At the PBEsol level, the band of the C-C stretch of CH bonded to two C and Ru (mixed with the bend of CH bonded to two C and Ru; the higher in wavenumber of 2 such; 2 modes per cell) at the reacting site after the step Si-H* + RuCp2 → Si-Ru(C5H5)* + CpH on H/Si(100)-(2×1) at 1 ML coverage (one H on each dimerized Si) (1.2 nm² supercell) (remark: not checked against measurements; the product may have lower forms; rough, from few k-points) shows an in-plane IR intensity per cell (x + y) of 63 km/mol.
At the r²SCAN+rVV10 level, the band of the bend of CH bonded to two C and Ru (mixed with the C-C stretch of CH2 bonded to two C; the 7th highest in wavenumber of 7 such; 3 modes per cell) at the reacting site after the step Ru(chd)(CO)3 → Ru(chd)(CO)2* + CO (chd = 1,3-cyclohexadiene) on hydroxylated α-Al2O3(0001), with 15.3 bridging OH per nm² (1.4 nm² cell) (remark: not checked against measurements; the product may have lower forms) shows an out-of-plane IR intensity per cell of 5.8 km/mol.
At the PBEsol level, the band of the O-H stretch of OH bonded to Si (one mode per cell) at the reacting site before the step O-SiMe3* + MoO2Cl2 → O-MoO2Cl* + SiMe3Cl (earlier: SiMe3(NMe2) binds at O-H and loses NMe2 as HNMe2) on α-cristobalite SiO2(101) slab bearing 4.9 single silanols (≡Si-OH) per square nanometer of surface (1.6 nm² supercell) (remark: not checked against measurements) shows an out-of-plane IR intensity per cell of 32 km/mol.
According to r²SCAN+rVV10, the band of the rock of CH3 bonded to C (the 2nd highest in wavenumber of 3 such; 2 modes per cell) at the reacting site before the step O-SiH2(NHtBu)* + H2O → O-SiH2(OH)* + tBuNH2 (earlier: SiH2(NHtBu)2 binds at O-H and loses NHtBu as tBuNH2) on a-InGaZnO4 surface at a coverage of 6.9 OH/nm² (1.2 nm² supercell) (remark: not checked against measurements; one small patch, and a learned potential made the glass) has an out-of-plane IR intensity per cell of 1.6 km/mol.
At the rev-vdW-DF2 level, the band of the wag of SiH2 bonded to C and Si (mixed with the rock of CH3 bonded to Si; Si-C stretch of CH3 bonded to Si; one mode per cell) at the reacting site after the step SiH3CH3(g) → SiH2CH3* + H* (at the two atoms of one dimer (bare Si and bare Si)) on clean Si0.25Ge0.75(001)-(2×1) surface (2.5 nm² supercell) (remark: not checked against measurements; the product may have lower forms) shows an out-of-plane IR intensity per cell of 6.5 km/mol.
At the rev-vdW-DF2 level, the band of the antisymmetric Mo-F stretch of F bonded to Mo (mixed with the Mo-O stretch of OH bonded to Hf and Mo; one mode per cell) at the reacting site after the step O-MoF5* + H2O → O-MoF4(OH)* + HF (earlier: MoF6 binds at O-H and loses F as HF) on hydroxylated m-HfO2(-111) (2.3 terminal OH and 2.3 μ-OH per nm²) (1.3 nm² supercell) (remark: not checked against measurements; other bonds also changed, which the equation doesn't show; the product may have lower forms) shows an out-of-plane IR intensity per cell of 0.8 km/mol.
At the rev-vdW-DF2 level, the band of the bend of GeH bonded to Ge and two Si (mixed with the bend of GeH bonded to three Si; 2 modes per cell) at the reacting site before the step Si-H* + MoO2Cl2 → Si-MoO2Cl* + HCl on H-saturated Si0.5Ge0.5(100)-(2×1) with one H per dimerized surface atom (1.2 nm² supercell) (remark: not checked against measurements; one random arrangement of the alloy) shows an out-of-plane IR intensity per cell of 0.1 km/mol.
According to PBEsol, the band of the rock of CH3 bonded to N (mixed with the antisymmetric deformation of CH3 bonded to N; the highest in wavenumber of 3 such; 3 modes per cell) at the reacting site after the step S-H* + Hf(NMe2)4 → S-Hf(NMe2)3* + HNMe2 on Ge(100)-(2×1):H,SH (one of each per dimer, SH at the same end of every dimer in a row) (1.3 nm² supercell) (remark: not checked against measurements; the product may have lower forms; rough, from few k-points) has an in-plane IR intensity per cell (x + y) of 130 km/mol.
According to rev-vdW-DF2, the band of the rock of CH3 bonded to Si (the 3rd highest in wavenumber of 3 such; one mode per cell) at the reacting site after the step SiHMe3 → SiMe3* + H* on clean Ir(111) surface (1.0 nm² supercell) (remark: not checked against measurements; the product may have lower forms) has an out-of-plane IR intensity per cell of 0.0 km/mol.
According to r²SCAN+rVV10, the band of the in-plane vibration of H bonded to three Rh (the lower in wavenumber of 2 such; one mode per cell) at the reacting site before the step Et* + H* → C2H6 (earlier: C2H6 dissociates at a bond to H) on clean Rh(111) surface (1.0 nm² supercell) (remark: not checked against measurements) has an out-of-plane IR intensity per cell of 0.0 km/mol.
At the PBEsol level, the band of the Mo-O stretch of O bonded to three Mg and Mo (mixed with the symmetric Mg-O stretch of O bonded to three Mg and Mo; skeletal bend at Mg bonded to six O; one mode per cell) at the reacting site after the step O-H* + MoO2Cl2 → O-MoO2Cl* + HCl on hydroxylated MgO(111), with 13.1 bridging OH per nm² (0.9 nm² cell) (remark: not checked against measurements; the product may have lower forms; rough, from few k-points) shows an in-plane IR intensity per cell (x + y) of 400 km/mol.
At the r²SCAN+rVV10 level, the band of the symmetric C-H stretch of CH3 bonded to C (one mode per cell) at the reacting site before the step Et* → CH2=CH2* + H* (earlier: Et is adsorbed alone) on clean Ru(0001) surface (1.0 nm² supercell) (remark: not checked against measurements) shows an out-of-plane IR intensity per cell of 15 km/mol.
At the r²SCAN+rVV10 level, the band of the antisymmetric N-H stretch of weakly hydrogen-bonded NH2 bonded to Si (one mode per cell) at the reacting site before the step N-H* + B2H6 → N-B2H5* + H2 on β-Si3N4(0001) functionalized with NH2 at 6.0/nm² and NH at 6.0/nm² (1.5 nm² supercell) (remark: not checked against measurements) shows an out-of-plane IR intensity per cell of 3.7 km/mol.
At the PBEsol level, the band of the skeletal bend at C bonded to Mo and O (mixed with the skeletal bend at Mo bonded to three Al and five C; the 3rd highest in wavenumber of 4 such; 2 modes per cell) at the reacting site after the step Mo(CO)6 → Mo(CO)5* + CO* on clean Al(111) surface (1.1 nm² supercell) (remark: not checked against measurements; the product may have lower forms) shows an out-of-plane IR intensity per cell of 0.0 km/mol.
At the PBEsol level, the band of the C-C stretch of CH3 bonded to C (mixed with the rock of CH3 bonded to C; skeletal bend at S bonded to C and three Mo; one mode per cell) at the reacting site after the step EtSH → SEt* + H* (EtSH dissociates at a bond to H) on clean Mo(110) surface (1.1 nm² supercell) (remark: not checked against measurements; the product may have lower forms) shows an out-of-plane IR intensity per cell of 0.6 km/mol.